Simulation summary

Calculations on Ca2LuNbO6 in P21/c with r2SCAN yield a mean electron mass of 1.20 electron masses.